We ran transition-state theory on RPBE on a single Cr adatom at a close-packed step of Ni(100) (remark: the same calculation in r2SCAN+rVV10 missed its lab check on barriers) and found that its terrace hopping rate per path at 25 °C is 160000 s⁻¹, its terrace hopping rate per path at 100 °C is 4.6e+06 s⁻¹, its terrace hopping rate per path at 250 °C is 2.2e+08 s⁻¹ and its terrace hopping rate per path at 400 °C is 1.8e+09 s⁻¹.

We ran r2SCAN-D4/SMD//B3LYP-D4 on the reaction of the F⁻ anion with GaF2(H2O)–NHGa(OH)2(H2O) (model compound for GaN) that cleaves the Ga–N linkage in water (3 further explicit waters, etchant at 1 mol/L, a path on which the metal first binds the new group) (remark: this method missed its lab check; the change with temperature is unreliable; the metal has fewer neighbors than in many solids, so may react far more easily than its film; the metal may hold too few waters; ωB97M-V's barriers on metals are below measured ones; forms with a further bridge, which can be much lower, were left out) and found that its log₁₀(k_TST/s⁻¹) per bond (80 °C, [etchant] = 1 M) is 4.2.

We ran DFT-HSE06 on Pd on Si's site in alpha-quartz SiO2 (space group P3221) (remark: less sure for a partly filled d or f shell; the host's gap may be too narrow) and found that its ε(4−/2−) − E_v is 6.96 eV and its E_c − ε(4−/2−) is 0.86 eV.

When AlH(N(CH3)3) adsorbed on Al/Cu-terminated θ-CuAl2(101) is calculated with rev-vdW-DF2, the shortest adsorbate-to-substrate Al–Cu bond distance is 2.46 Å, the shortest Al-Al bond length at the adsorbate/surface interface is 2.71 Å, the shortest adsorbate-to-substrate H–Al bond distance is 1.82 Å, the r(Al–N) within the adsorbate is 2.10 Å, the longest carbon-nitrogen bond length in the adsorbate is 1.49 Å and the r(Al–H) within the adsorbate is 1.70 Å.

When Ca on Al's site next to a vacancy of Al in alpha-Al2O3 (space group R-3c) (charge -3, spin 1/2, about C1 symmetry, nucleus: Al with 6 O at 1.83 to 1.97 Å, part of the defect, 3.7 Å from the atom with the most spin) is calculated with DFT-HSE06, the e²qQ/h of ²⁷Al is -6.87 MHz, the quadrupolar asymmetry parameter η_Q is 0.78 and the spin-up minus spin-down electron count in the atom's Voronoi cell is 0.000 electrons.

When an In atom (bonded to 5 O; 2.67 Å from the defect) at interstitial H (charge +1; as a hydroxyl; nearest metals Zn at 2.4 Å, Zn at 2.4 Å, Zn at 2.5 Å, Zn at 2.6 Å and Zn at 2.7 Å) in amorphous ternary oxide containing indium and zinc in a mole ratio of 1 to 5 is calculated with DFT-r2SCAN (remark: not checked against measurements; a learned potential made the glass; includes a lasting rearrangement of the glass; without the cell's charged background, about 0.2 eV higher per unit of positive charge; with the core hole its sign may differ), the In 1s binding energy shift in the initial-state approximation, relative to the In mean in the pristine film is 0.59 eV and the initial-state In 1s core-level binding energy shift relative to the same atom in the defect-free structure is 0.21 eV.

When an In atom (with a share of the trapped electrons; neighbours O at 2.16, 2.24, 2.26 and 2.27 Å; nearest metal In at 2.87 Å; 1.71 Å from the defect) at an O vacancy with one H 2.6 Å away (charge -1; as H on metal; the missing O was bonded to 3 In; the metals nearest to the vacant site are In at 1.7 Å, In at 1.8 Å, In at 2.3 Å, In at 3.1 Å and Ga at 3.4 Å) in amorphous oxide with a metal composition of In:Ga:Zn = 2:1:1 is calculated with HSE06 ΔSCF on r2SCAN geometries (remark: not checked against measurements; a learned potential made the glass; it may ionize in a larger cell; metals trap two of the electrons, and in HSE06 such forms are almost never as stable as charge +1; without the cell's charged background, about 0.2 eV higher per unit of positive charge), the ΔBE(In 3d) relative to the In mean in the defect-free film is -0.54 eV.

We ran DFT-PBEsol on wurtzite Zn0.67Mg0.33O with Sc on 8.33% of the cation sites and compensating vacancies on 4.17% of the cation sites (stress-free, one quasi-random Zn26Mg16Sc4O48 cell, uniform polarization reversal through the layered hexagonal structure) (remark: the same calculation in r2SCAN+rVV10 missed its lab check; real films switch at far lower fields) and found that its intrinsic E_c from the steepest slope of the path (forward) is 3.0 MV/cm and its E_c,int from the path's maximum slope, backward direction is 2.7 MV/cm.

When an In atom (bonded to 4 O and 2 H; to 5 O without the defect; 2.00 Å from the defect) at an O vacancy holding two H (charge 0; as two H on metals; the missing O was bonded to 2 In and 2 Zn; nearest metals Zn at 1.9 Å, In at 2.4 Å, Zn at 2.6 Å, In at 2.8 Å and Zn at 3.0 Å) in amorphous ternary oxide containing indium and zinc in a mole ratio of 1 to 2 is calculated with DFT-r2SCAN (remark: such values missed their lab check, which had only other elements; a learned potential made the glass; the sign means little, as η is near 1), the C_Q(¹¹⁵In) is 195 MHz and the η_Q is 0.96.

We ran ωB97X-D3(BJ) on the transition state of the gas-phase ligand exchange Ti(N(CH3)2)2Cl2 + SiH2Cl2 → Ti(N(CH3)2)Cl3 + SiH2ClN(CH3)2 (singlet path, step 2 of 2) and found that its Si–N distance (bond formed in the reaction) is 1.90 Å and its Mayer bond order of the new Si–N bond made by the reaction is 0.70.

We ran PW6B95-D3(BJ)//ωB97X-D3(BJ) on the gas-phase protolysis W(CH3O)Br4 + CH3OH → W(CH3O)2Br3 + HBr (remark: the same calculation in ωB97M-V missed its lab check on activation energies; strong spin-orbit coupling is left out) and found that its enthalpy of the doublet transition state relative to the separated reactants at 298 K is -15.5 kJ mol⁻¹.

We ran DFT-PBEsol on the Ru(0001)/TaN(111)/Ru(0001) junction with an 7-atomic-plane, N-terminated rock-salt TaN spacer between hcp Ru electrodes (listed from the bottom up, matched at 4:3:4 surface cells, strained by up to 0.3%, each crystal's close-packed rows turned from the last one's by 30° then 30°) (remark: the same calculation in r2SCAN missed its lab check; an idealized interface; a layer is distorted or partly rebuilt; this functional has a lower form; counted to the lower form of the bare face) and found that its W_ad of the Ru(bottom)/TaN interface is 1.17 J/m2 and its thermodynamic work of adhesion, upper ruthenium on TaN is 1.17 J/m2.

When CH3C(CH2)NCH2 adsorbed on Ni/Si-terminated NiSi(010) (axes b < a < c) is calculated with detailed balance with unit sticking on optB88-vdW//rev-vdW-DF2 (remark: the same calculation in rev-vdW-DF2 missed its lab check on binding energies), the log10 of the rate constant for desorption in s⁻¹ at 200 °C is -16.5, the log10 of the rate constant for desorption in s⁻¹ at 300 °C is -10.3 and the log10 of the rate constant for desorption in s⁻¹ at 400 °C is -5.9.

When the aqueous cleavage of the Si-O bond of Si(OH)3-OPO(OH)2 (a cluster model of phosphosilicate glass) by two HF (3 further explicit waters, etchant at 1 mol/L, its parts already together, associative path) is calculated with r2SCAN-D4/SMD//B3LYP-D4 (remark: this method missed its lab check), the ΔG(separated reactants → reactant complex) at 25 °C is -12.6 kJ mol⁻¹, the ΔG‡(TS1) vs. separated reactants (Si–F formation + H transfer, 25 °C) is 15.8 kJ mol⁻¹, the ΔG_IM relative to the sum of the isolated reactants (adduct intermediate, T = 25 °C) is -25.6 kJ mol⁻¹, the ΔG_TS2 relative to the free reactants (Si-O breaking, T = 25 °C) is -5.5 kJ mol⁻¹ and the ΔG_PC relative to isolated reactants (T = 25 °C) is -46.1 kJ mol⁻¹.

We ran DFT-HSE06 on an O vacancy with added H near the interface of monoclinic HfO2(001) on amorphous SiO2 (2.0 Å into the amorphous SiO2 from interface 1) (remark: one site in one model) and found that its total spin moment in charge state -1 is 0.00 μB, its nearest-neighbour distance of the H atom (H–Si), q = -1 is 1.446 Å and its IAO charge of the H atom, charge state -1 is -0.18 e.

We ran r2SCAN+rVV10//rev-vdW-DF2 on the reaction CH3CH(CH3)OH* → CH3C(CH3)OH* + H* on Ru(0001) precovered with 1.9 (MeCp) per nm² (1.59 nm² cell) (remark: the same calculation in rev-vdW-DF2 missed its lab check on clean surfaces' barriers; any barrier to entering the layer is left out) and found that its E_TS relative to the gas-phase reactant is -0.03 eV.

When oxygen vacancy (V_O) close to the interface between amorphous HfO2 and amorphous InGaZnO4 (5.6 Å into the amorphous HfO2 from interface 2, total charge +2, reaction: H in the O vacancy + H on a nearby anion → the vacancy + H2) is calculated with DFT-r2SCAN (remark: one path at one site in one model; the H2 is bound to the site; the end is hardly a minimum; only one step of a longer route, starting from an intermediate; not checked against measurements), the reverse barrier is 0.02 eV and the reaction energy ΔE_r (E_FS − E_IS) is 0.13 eV.

When the B step (close-packed, with a triangular microfacet) on the (111) surface of Co (space group No. 225) (unreconstructed, one layer high, from the vicinal (331) surface with terraces 5.0 Å wide, for the Co atom with 11 neighbours within 2.94 Å) is calculated with DFT-PBEsol, the outward relaxation perpendicular to the vicinal surface relative to the bulk-terminated position is 0.04 Å, the average relative bond-length change Δd/d_bulk is -0.4 %, the centroid of the occupied d-projected DOS with respect to E_F is -2.22 eV and the local magnetic moment is 1.60 μB.

We ran r2SCAN ΔSCF on r2SCAN+rVV10 geometries on an N atom (bonded to 2 C and Mo, and to Cu of the surface; one of 2 alike) of intact adsorbed Mo(NtBu)2(NMe2)2 on clean Cu(111) surface (coverage 0.67 per nm²) (remark: its lab check passed, but had no case like this) and found that its E_B(N 1s) (E_F = 0, calibrated to one experimental line) is 398.58 eV.

We ran TASK on C-on-Si substitution near the interface of a nitrided SiO2 layer on 4H-SiC(11-20) (2.3 Å into the 4H-SiC from interface 1) (remark: one site in one model; the same calculation in HSE06 missed its lab check) and found that its 0/-2 CTL referenced to the 4H-SiC VBM is 2.96 eV.

When the aqueous cleavage of the Sn-O bond of Sn(OH)3-OGa(OH)2(H2O) (a cluster model of an oxide of In, Ga, Zn or Sn, such as IGZO or ITO) by water (3 further explicit waters, in pure water, hydrolysis) is calculated with ωB97M-V/SMD//B3LYP-D4 (remark: this method missed its lab check; the change with temperature is unreliable; the metal has fewer neighbors than in many solids, so may react far more easily than its film; the metal may hold too few waters; ωB97M-V's barriers on metals are below measured ones; forms with a further bridge, which can be much lower, were left out), the overall free-energy barrier ΔG‡ (80 °C, largest climb from the reactants or any earlier minimum) is 54.9 kJ mol⁻¹, the log10 of the per-bond transition state theory rate in s⁻¹ at 80 °C in pure H2O is 4.7, the overall free-energy barrier ΔG‡ (160 °C, largest climb from the reactants or any earlier minimum) is 56.1 kJ mol⁻¹ and the log10 of the per-bond transition state theory rate in s⁻¹ at 160 °C in pure H2O is 6.2.

We ran transition-state theory on HSE06-D3(BJ)//r2SCAN+rVV10 with a ωB97M-V cluster correction on the etch step (*Ge)(*GeF)GeF2 + H2O(g) → (*Ge)GeF2(OH) + *GeHF (H2O breaking the Ge-Ge chain bond; once the site has reacted with 1 F2) on Ge(110), with one F on each top Ge atom (1.36 nm² cell) (remark: r2SCAN+rVV10 missed its lab check on barriers) and found that its base-10 logarithm of the reaction rate in s⁻¹ per unoccupied site, starting from the gaseous reactant at 1 Torr and 25 °C is -5.6, its base-10 logarithm of the reaction rate in s⁻¹ per unoccupied site, starting from the gaseous reactant at 1 Torr and 250 °C is -2.7, its base-10 logarithm of the reaction rate in s⁻¹ per unoccupied site, starting from the gaseous reactant at 1 Torr and 600 °C is -1.0, its base-10 logarithm of the first-order rate constant in s⁻¹ for reaction of the adsorbed reactant at 25 °C is -4.8, its base-10 logarithm of the first-order rate constant in s⁻¹ for reaction of the adsorbed reactant at 250 °C is 2.4 and its base-10 logarithm of the first-order rate constant in s⁻¹ for reaction of the adsorbed reactant at 600 °C is 6.3.

When an ordered monolayer of the alcohol C18H38O (R-OH → RO* + H*, R = octadecyl, H* on a surface anion) on unfunctionalized AlN(10-10) is calculated with optB88-vdW on rev-vdW-DF2 geometries (remark: this kind of calculation missed its lab check), the surface coverage that minimizes the energy per molecule (out of 2.59, 3.24 and 4.32) is 4.32 molecules/nm².

We ran harmonic transition-state theory on rev-vdW-DF2 on the reaction Ti(N(CH3)2)2Cl2* → Ti(N(CH3)2)2Cl* + Cl* on Si-terminated C54-TiSi2(111) precovered with 13.9 H per nm² (1.36 nm² cell) (remark: this method missed its lab check on clean surfaces' barriers; the surface itself rearranges; may include a further rebuilding of the surface; any barrier to entering the layer is left out; may be too fast, as any rise to the separated fragments isn't counted) and found that its log10 of the reactive sticking probability at 300 °C, assuming no blocking by the layer is -9.1.

We ran HSE06 on r2SCAN geometries on P63mc GaN containing 1.2×10²¹ cm⁻³ of Bi_N substitutional defects (2.78% of N sites) (periodic array of neutral dopants, at the undoped r2SCAN lattice, no spin-orbit coupling) (remark: not checked against measurements) and found that its host-band free-carrier density normalised to the dopant density is 0.00 and its computed host E_g without dopants is 3.199 eV.

We ran transition-state theory on ωB97M-V//r2SCAN+rVV10 on the ligand transfer F* + SiHCl(CH3)2 → Cl* + SiHF(CH3)2, which hands Cl to a top In atom (originally bonded to 3 O and 3 F) on fluorinated bixbyite In2O3(111) with 3.4 F/nm² (1.78 nm² cell) (remark: r2SCAN+rVV10 missed its lab check on barriers; the reagent may bind far more strongly at the surface's O) and found that its log10 of the first-order rate constant in s⁻¹ for reaction of the adsorbed reactant at 150 °C is 2.6, its log10 of the first-order rate constant in s⁻¹ for reaction of the adsorbed reactant at 250 °C is 4.4 and its log10 of the first-order rate constant in s⁻¹ for reaction of the adsorbed reactant at 350 °C is 5.6.

We ran LAK ΔSCF on r2SCAN geometries on a metal with a share of the trapped electrons at interstitial H (charge -1; with two electrons trapped on metals) in amorphous InGaZnO4 of low density (5.24 g/cm³) (remark: not checked against measurements; a learned potential made the glass; some sites may ionize in a larger cell; some sites aren't minima in HSE06; most sites include a lasting rearrangement of the glass; most sites are probably less stable than at charge +1) and found that its 1σ spread of the In 3d core-level binding-energy shift over 37 sites where that atom is In is 0.38 eV.

When an O atom (neighbours Ga at 1.92 Å (which has 5 O), In at 2.13 Å (6 O), In at 2.19 Å (6 O), Zn at 2.36 Å (5 O)) in amorphous In-Ga-Zn oxide (In:Ga:Zn = 2:3:1) (defect-free, quenched sample 5, rearranged to a lower form, 1 eV broadening, energy scale calibrated to ZnO's measured peak) is calculated with r2SCAN with a full core hole (remark: such values missed their lab check; a learned potential made the glass), the oxygen K-edge XAS onset (0.25 Mb cross-section threshold) is 531.61 eV, the centre of gravity of the oxygen K-edge X-ray absorption spectrum over 528–548 eV is 538.44 eV, the O K-edge XAS peak position (1st of 4 peaks) is 533.5 eV, the photon energy of O K-edge absorption peak 2 of 4 is 538.4 eV, the O K-edge absorption peak energy (3rd of 4 peaks) is 540.6 eV and the photon energy of the 4th of 4 absorption maxima at the oxygen K edge is 545.8 eV.

We ran TASK on r2SCAN+rVV10 geometries on 2H-MoS2 (P63/mmc) with Zr on 12.5% of the Mo sites (2.3×10²¹ cm⁻³) (bulk layered crystal, periodic array of neutral dopants, at the undoped r2SCAN+rVV10 lattice, no spin-orbit coupling) (remark: not checked against measurements) and found that its rms hole–defect scattering matrix element of the dopant multiplied by supercell volume Ω, for q = 1.14 Å⁻¹ at 0.90 eV from the valence band maximum is 91 eV Å³.

When a silver-on-titanium substitution (Ag_Ti) in antiferrodistortive TiSrO3 (charge -3, atom: Sr with 12 O at 2.55 to 3.04 Å, 3.3 Å from the defect) is calculated with r2SCAN ΔSCF (remark: such values missed their lab check, which had only other elements), the Sr 3d XPS chemical shift relative to the defect-free host is 0.13 eV, the initial-state contribution to the Sr 3d core-level shift relative to the perfect crystal is 0.15 eV and the ΔE_B(Sr 3d) due to final-state effects (vs. the pristine host) is -0.02 eV.

We ran r2SCAN-D4/SMD//B3LYP-D4 on Si–F hydrolysis of Si(OH)3-F (aqueous, H3PO4-assisted) (3 further explicit waters, etchant at 1 mol/L, associative path) (remark: this method missed its lab check) and found that its free-energy difference at 25 °C (first intermediate, an adduct, minus separated reactants) is 30.9 kJ mol⁻¹ and its ΔG_PC relative to isolated reactants (T = 25 °C) is 20.1 kJ mol⁻¹.

When Hf substituting for W in amorphous Ta40W35Si25 (mean over sites) is calculated with RPBE on r2SCAN geometries (remark: not checked against measurements; a learned potential made the glass; only 2 sites gave a value), the site-substitution energy against elemental bulk Hf and W is -0.15 eV.